Compound & Space group & System & Method & Remark & Result \\
\hline
beta-gallium oxide & - & Ga$_{\mathrm{i}}$-N$_{\mathrm{O}}$, charge +1, spin 1/2, on the O site with 3 Ga at a mean 1.87 Å, about Cs symmetry, nucleus: Ga with 4 O at 1.85 to 2.14 Å and 1 Ga at 2.52 Å, part of the defect, 2.52 Å from the atom with the most spin & PBEsol on HSE06 geometries & this charge is never the stable one & nuclear quadrupole coupling constant (NQCC) of gallium-69 -30.7 MHz; integrated spin magnetization in the atom's Voronoi volume 0.157 electrons \\
5L MoSe$_2$ with AbA/CaC/BcB/CaC/AbA stacking & - & sites lettered from the bottom, anions in capitals & rev-vdW-DF2 & not checked against measurements; sensitive to the choice of valence shells & E$_b$ per interface 22.60 meV Å⁻² \\
the reaction HCOOH* → HCOO* + H* on Ir(111) precovered with 2.9 CH2CHCH2 per nm² & - & 1.03 nm² cell & RPBE//rev-vdW-DF2 & any barrier to entering the layer is left out & TS energy vs. gas-phase reactant 0.56 eV \\
SiO$_2$ on biaxially strained Si$_{0.5}$Ge$_{0.5}$(001) (in-plane lattice constant of Si) & - & Si dangling bond (backed by two Si and one Ge, a centre of the Pb family) near the interface, 0.9 Å into the Si0.5Ge0.5 from interface 1, total charge 0, reaction: Si• + HCl → Si-Cl + H & RPBE + transition-state theory with a kT/h prefactor & one path at one site in one model; a route with other bond changes is lower; the released atom ends up bonded, not free; the products have a lower arrangement; not checked against measurements & common logarithm of the zero-point-corrected back-reaction rate in s⁻¹ at 125 °C 2.8; common logarithm of the zero-point-corrected back-reaction rate in s⁻¹ at 400 °C 7.1 \\
the reaction SiH3CH3* → CH3* + SiH3* on Si-terminated NbSi2(10-12) precovered with 7.8 CH3O per nm² & - & 1.53 nm² cell & optB88-vdW//rev-vdW-DF2 & the same calculation in rev-vdW-DF2 missed its lab check on clean surfaces' barriers; the surface itself rearranges; the layer rearranges into a higher form than its reference, and a lower one may exist; only an estimate, as no saddle converged & reverse activation energy relative to the separately adsorbed products 1.48 eV; TS energy vs. gas-phase reactant 2.12 eV \\
amorphous In-Ga mixed oxide with a molar In-to-Ga ratio of 1:5 & - & Ga atom (bonded to 4 O; 3.69 Å from the defect) at an O vacancy (charge 0; the missing O was bonded to 3 Ga; nearest metals Ga at 1.5 Å, Ga at 1.6 Å, Ga at 2.3 Å, In at 3.5 Å and Ga at 3.7 Å) & r²SCAN & such values missed their lab check; a learned potential made the glass & quadrupole interaction constant C_Q of the ⁷¹Ga nucleus -16.4 MHz; electric field gradient asymmetry parameter 0.41 \\
As vacancy in the interfacial region between Al$_2$O$_3$ and the In-terminated InAs(001) substrate & - & 5.1 Å into the InAs from interface 1, the upper cation-terminated (001) face of InAs against Al2O3, at a site bonded to 4 In & TASK & one site in one model; a metastable level in HSE06; the same calculation in HSE06 missed its lab check & +1/0 CTL relative to the InAs VBM 0.57 eV; 0/-1 CTL relative to the InAs VBM 0.51 eV \\
h-BN & P63/mmc & C on B's site next to Mg on B's site, at the measured lattice, charge -1, spin 1/2, about C1 symmetry, nucleus: B with 3 N at 1.38 to 1.51 Å, 2.59 Å from the atom with the most spin & r²SCAN on HSE06 geometries & this charge is never the stable one & C$_Q$(¹¹B) 3.38 MHz; integrated spin magnetization in the atom's Voronoi volume 0.037 electrons \\
the second transition state in the aqueous cleavage of the Si-O bond of Si(OSiH3)2(OCH3)-OSiH3 (a cluster model of SiO2) by H3PO4 & - & 3 further explicit waters, etchant at 1 mol/L, associative path; at this point: H transfer & ωB97M-V/SMD//B3LYP-D4 & - & Wiberg bond index (WBI) for the Si-O bond to the departing group 0.67; IAO atomic charge at the Si centre 1.84 e; leaving O atom charge (IAO) -1.01 e \\
freestanding (001)-oriented film of θ-phase Al$_2$O$_3$ (C2/m, 6 cation layers thick) & - & indexed on a 11.8 × 2.9 × 5.6 Å cell, 2×1 cell, with 1 × (O replaced by 2 F) on each face per 34 Å² cell & r²SCAN on r²SCAN+rVV10 geometries & not checked against measurements & formation energy of the F-substituted slab from the clean slab and HF with loss of H$_2$O, per O replaced by 2 F (negative if favourable) -2.657 eV \\
wurtzite indium nitride & - & B$_{\mathrm{In}}$, charge +1, 1 unpaired electron, B relaxed off the site, no free-carrier scattering, 1e20 defects/cm³ & HSE06 (partly with r²SCAN force constants) + T-matrix and Boltzmann transport & the same calculation in r2SCAN missed its lab check on dopants that give free carriers; the defect's scattering is probably a little low; leaves out scattering by the defect's spin or reorientation; from a small supercell, whose images affect the defect strongly & average inverse relaxation time for phonon-defect scattering at 0.5 THz 0.044 ns⁻¹; average inverse relaxation time for phonon-defect scattering at 1 THz 0.69 ns⁻¹; average inverse relaxation time for phonon-defect scattering at 1.5 THz 3.6 ns⁻¹; average inverse relaxation time for phonon-defect scattering at 2 THz 14 ns⁻¹; average inverse relaxation time for phonon-defect scattering at 3 THz 67 ns⁻¹; average inverse relaxation time for phonon-defect scattering at 4 THz 76 ns⁻¹ \\
4H-SiC(11$\bar{2}$0) with an adlayer of H & - & reaction CH4(g) + H* → CH3* + H2(g) (exchange with a surface group; the two bonds swap partners) at a surface Si atom, 1.07 nm² cell & r²SCAN+rVV10 & - & final length of the C-Si bond formed in the reaction 1.88 Å \\
cubic PtAl$_2$ (platinum dialuminide) & Fm$\bar{3}$m & interstitial iodine diffusion, at rest I takes a site of Pt and pushes that atom out, under 1 bar of I2, as if the solution stayed dilute and no compound formed & PBEsol + harmonic transition-state theory on rescaled r²SCAN geometries and vibrations & not checked against measurements; the lowest interstitial has a host atom off its site, which may take a high barrier to reach; in the undisturbed crystal it would dissolve less, bind to vacancies much more strongly and perhaps move faster & log₁₀[Φ/(atoms m⁻¹ s⁻¹)] at 100 °C -38.8; log₁₀[Φ/(atoms m⁻¹ s⁻¹)] at 400 °C -13.3; log₁₀[Φ/(atoms m⁻¹ s⁻¹)] at 800 °C -1.5 \\
a-Si:H supercell of composition H$_{12}$Si$_{108}$ (hydrogen atomic fraction 10%) & - & reaction Si-H + HBr → Si-Br + H2 of one molecule with one Si-H bond, at one 1.5 Å bond picked as typical, with the attacked Si bonded to H at 1.50, Si at 2.38, Si at 2.39 and Si at 2.41 Å, and the leaving H to 1 Si & transition-state theory on r²SCAN+rVV10 & not checked against measurements; a learned potential made the glass; may be several orders of magnitude too high; no tunnelling or back reaction & log10 rate coefficient (s⁻¹, molecule already at the bond, 25 °C) 10.3 \\
alpha-gallium nitride & - & Mn$_{\mathrm{Ga}}$-Ge$_{\mathrm{Ga}}$, charge 0, spin 5/2, about C1 symmetry, nucleus: Mn with 4 N at 2.06 to 2.11 Å, part of the defect and with the most spin & DD-PBE0 on HSE06 geometries & - & integrated spin magnetization in the atom's Voronoi volume 4.528 electrons \\
amorphous In-Ga oxide (In:Ga = 1:1) & - & O atom (bonded to 2 In and 2 Ga; 3.62 Å from the defect) at interstitial H (charge +1; as a hydroxyl; nearest metals In at 2.5 Å, Ga at 2.5 Å, Ga at 2.7 Å, Ga at 3.1 Å and Ga at 3.1 Å) & r²SCAN & not checked against measurements; a learned potential made the glass; includes a lasting rearrangement of the glass; without the cell's charged background, about 0.2 eV higher per unit of positive charge; with the core hole its sign may differ & O 1s binding energy shift without final-state effects, relative to the O average in the defect-free film 0.59 eV; initial-state contribution to the O 1s binding energy shift, referenced to the same atom with no defect present 0.16 eV \\
aqueous cleavage of the Ge-O bond of GeH2(GeH3)-OH (a cluster model of germanium) by acid hydrolysis with H3O⁺ & - & 3 further explicit waters, etchant at 1 mol/L, associative path & ωB97M-V/SMD//B3LYP-D4 & this method missed its lab check; the change with temperature is unreliable; rough, as its top isn't a saddle & largest free energy barrier at 80 °C measured from the reactants or any preceding minimum 37.6 kJ mol⁻¹; log10 of the reaction rate per bond in 1/s from the Eyring equation at 80 °C with 1 M etchant 7.3; largest free energy barrier at 160 °C measured from the reactants or any preceding minimum 51.1 kJ mol⁻¹; log10 of the reaction rate per bond in 1/s from the Eyring equation at 160 °C with 1 M etchant 6.8 \\
N_3≡Zn configuration, Zn substituting for the dangling-bond Ga, near the interface of SiO$_2$ on the polar Al$_{0.25}$Ga$_{0.75}$N faces & - & 0.6 Å into the Al0.25Ga0.75N from interface 1, the metal face, (0001), of Al0.25Ga0.75N against SiO2 & HISS & one site in one model; a hybrid's energy for a metal is a doubtful reference; not checked against measurements & passivation reaction energy (negative if exothermic) exchanging atoms with hcp Zn and α-Ga (Fermi level at mid-gap of Al0.25Ga0.75N) 0.48 eV \\
clean (0001) surface of ruthenium & - & gain peak (mostly the C-H stretch of CH3 bonded to N; the higher in wavenumber of 2 such) in the infrared difference spectrum (after less before, reacting groups only, field normal to the surface, 20 cm-1 line width) of the step Hf(NMe2)4 → Hf(NMe2)3* + NMe2*, 1.0 nm² cell & r²SCAN+rVV10 & such values missed their lab check in r2SCAN+rVV10; the product may have lower forms & harm. freq. 3104 cm-1 \\
bare hexagonal La2O3(0001) & - & etch step *La + *OH + HBr(g) → *La-Br + H2O(g) (HBr turning OH into H2O; once the site has reacted with 1 HBr), 1.20 nm² cell & r²SCAN+rVV10 & not checked against measurements; other bonds change too & ΔE$_{rxn}$ (separated reactants → separated products, best site found) -0.69 eV \\
SiH4 adsorbed on Si-terminated TaSi2(10-12) precovered with 9.2 Cl per nm² & - & 1.53 nm² cell & rev-vdW-DF2 & the surface itself rearranges; an adsorbed state may be short-lived; the layer has a lower arrangement that the search missed; may include a further rebuilding of the surface; the layer is metastable & Si–H bond length in the adsorbate 1.49 Å \\
the reaction Rh(EtCp)(cod)* → Rh(cod)* + (EtCp)* on Rh(211) precovered with 1.1 (EtCp) per nm² & - & 1.78 nm² cell, cod: 1,5-cyclooctadiene & r²SCAN+rVV10//rev-vdW-DF2 & the same calculation in rev-vdW-DF2 missed its lab check on clean surfaces' barriers; the clean surface was searched harder than the layer; the slab's lower magnetic state isn't used & change in apparent activation energy relative to the clean surface, both measured from the gas phase 0.34 eV \\
second transition state of the HCl wet etch step cutting the W-N bond of WO$_2$(OH)-NHWO$_2$OH, a cluster standing in for the oxidised surface of tungsten nitride & - & 3 further explicit waters, etchant at 1 mol/L, its parts already together, a path on which the metal first binds the new group; at this point: W-N breaks & B3LYP-D4/C-PCM & - & W–N_LG distance (LG: leaving group) 3.174 Å; magnitude of the unstable-mode frequency 78 cm-1 \\
ordered Hf$_{0.5}$Zr$_{0.5}$O$_2$ & Pc & N$_{\mathrm{O}}$, on the O site with 2 Hf + 2 Zr neighbours at a mean 2.19 Å, net spin 0 μB at charge +7 and 1 μB at charge +6, in a metastable form at charge +6 & r²SCAN & it has rearranged away from the named sites; one charge is never the lowest (negative U); an unsure charge correction; a lower structure may be missing; this method missed its lab check & transition level ε(6+/7+) measured from the VBM 2.94 eV; transition level ε(6+/7+) measured down from the CBM 1.52 eV \\
aqueous conversion of [Zr(C6H6NO6)(OH)(H2O)3] (dodecahedral, singlet, ligand bound by 1 amine N and 3 carboxyl O) to [Zr(C6H6NO6)(OH)(H2O)2] (capped octahedral, singlet, ligand bound by 1 amine N and 3 carboxyl O) & - & balanced by liquid water; ligand, in any protonation state: nitrilotriacetate & PBE0-D3(BJ)/SMD//B3LYP-D4 with no outer waters & not checked against measurements & standard Gibbs energy change at 25 °C -7.7 kJ mol⁻¹ \\
splitting of adsorbed TaNI$_3$ into adsorbed TaNI$_2$ and one iodine adatom on the nitrogen-terminated (10$\bar{1}$1) plane of epsilon-phase TaN & - & - & harmonic transition-state theory on optB88-vdW//rev-vdW-DF2 & the same calculation in rev-vdW-DF2 missed its lab check on barriers; the saddle has no imaginary mode on a rigid slab & log10 k$_f$(200 °C) in s⁻¹ 12.2; log10 k$_f$(300 °C) in s⁻¹ 12.2; log10 k$_f$(400 °C) in s⁻¹ 12.2; log10 k$_b$ (s⁻¹ per site, unit coverages) at 300 °C 6.7 \\
gaseous NEtMe & - & name: ethylmethylaminyl radical & binary-encounter-Bethe (BEB) theory on Hartree-Fock orbitals with an ωB97M-V threshold & not checked against measurements & Maxwellian-averaged ionization rate coefficient at an electron temperature of 2 eV 1.7e-16 m³/s \\
an O vacancy near the interface of Al2SiO5 on GaN(0001) & - & 2.4 Å into the amorphous Al2SiO5 from interface 1, the Ga face, (0001), of GaN against Al2SiO5, total charge 0, reaction: Si-Si + H2 → Si-H + H-Si & HISS & one path at one site in one model; not checked against measurements & activation energy for the reverse reaction, E$_a$,r 3.05 eV \\
zinc-blende aluminum phosphide & F$\bar{4}$3m & Pb$_{\mathrm{Al}}$ & HSE06 & - & nearest-neighbour Pb–P distance, charge state +1 2.56 Å; magnitude of the Pb displacement from its lattice site for defect charge +1 0.07 Å \\
amorphous Ga-Zn mixed oxide with a molar Ga-to-Zn ratio of 2:1 & - & Ga atom (bonded to 4 O; 2.08 Å from the defect) at an O vacancy (charge +2; the missing O was bonded to 3 Ga; nearest metals Ga at 2.1 Å, Ga at 2.1 Å, Ga at 2.6 Å, Ga at 2.8 Å and Zn at 2.9 Å) & LAK on r²SCAN geometries & such values missed their lab check; a learned potential made the glass & quadrupole interaction constant C_Q of the ⁷¹Ga nucleus 26.7 MHz \\
Mo(211) slab, initially bare, with N surface coverage of 6.2 atoms per square nanometre & - & removal of one surface atom as Mo(g), 0.97 nm² cell & rev-vdW-DF2//r²SCAN+rVV10 & not checked against measurements; an upper bound; its electronic state is in doubt; r2SCAN+rVV10's magnetism here may be an artefact & E$_{rem}$, lowest value among the sites found, any ligands sourced from the surface 7.23 eV \\
solid Fe2(C4H8S2)(CO)6 (C4H8S2 has SMILES CCC([S-])C[S-]) & - & molecular crystal, space group P-1, 4 formula units per primitive cell, an ordered model of a disordered crystal & PBE0-D4//rev-vdW-DF2 & the same calculation in rev-vdW-DF2 missed its lab check on differences between like compounds & sublimation energy at 0 K without ZPE 97.2 kJ mol⁻¹; sublimation enthalpy at 298 K from the static energy with a −2RT correction 92.2 kJ mol⁻¹; DFT-D4 dispersion term in the electronic sublimation energy 109.4 kJ mol⁻¹ \\